2H-MoS2 (P6_3/mmc, #194), vacancy–Se complex (V(S)–Se(S)) | DFT-HSE06 (remark: shallow levels aren't counted) | upper limit of the stable charge-state range: 0 e
β-Si3N4, O–Ge complex (O(N)–Ge(Si)) | DFT-HSE06 (remark: shallow levels aren't counted) | upper limit of the stable charge-state range: 1 e
hafnon (HfSiO4), vacancy–F complex (V(Hf)–F(O)) | DFT-HSE06 (remark: the host may rearrange around F_O–v_Hf(+2); a lower state of F_O–v_Hf(+2) may be missing; shallow levels aren't counted) | upper limit of the stable charge-state range: 2 e
orthorhombic Si2N2O (Cmc2_1, #36), H–H complex (H(i)–H(i)) | DFT-HSE06 (remark: shallow levels aren't counted) | upper limit of the stable charge-state range: 2 e
monoclinic HfO2 (P2_1/c, #14), Si–Mg complex (Si(Hf)–Mg(Hf)) | DFT-HSE06 (remark: the host may rearrange around Mg_Hf–Si_Hf(+1); a lower state of Mg_Hf–Si_Hf(+1) may be missing; shallow levels aren't counted) | upper limit of the stable charge-state range: 1 e
monoclinic HfZrO4 (Pc, #7), vacancy–Sr complex (V(O)–Sr(Hf)), an ordered alloy | DFT-HSE06 (remark: the host may rearrange around Sr_Hf–v_O(+2); shallow levels aren't counted) | upper limit of the stable charge-state range: 2 e
corundum (Al2O3), Zn–Ge complex (Zn(Al)–Ge(Al)) | DFT-HSE06 (remark: shallow levels aren't counted) | upper limit of the stable charge-state range: 2 e
alpha-quartz GeO2 (P3121), Si on Ge's site next to a vacancy of O | DFT-HSE06 (remark: Si_Ge–v_O(+2) may not be converged; shallow levels aren't counted) | upper limit of the stable charge-state range: 2 e
diamond cubic Si (Fd-3m), Bi on Si's site | DFT-HSE06 (remark: shallow levels aren't counted) | upper limit of the stable charge-state range: 1 e | lowest stable q: 0 e
ZB GaAs, vacancy–Sn complex (V(As)–Sn(Ga)) | DFT-HSE06 (remark: Sn_Ga–v_As can rearrange into a lower defect; shallow levels aren't counted) | upper limit of the stable charge-state range: 2 e
hexagonal La2O3, vacancy–Sr complex (V(La)–Sr(La)) | DFT-HSE06 (remark: Sr_La–v_La(+1) can rearrange into a lower defect; the host may rearrange around Sr_La–v_La(+1); a lower state of Sr_La–v_La(+1) may be missing; shallow levels aren't counted) | upper limit of the stable charge-state range: 1 e
zinc-blende GaSb (F-43m, #216), H interstitial defect | DFT-HSE06 (remark: shallow levels aren't counted) | upper limit of the stable charge-state range: 1 e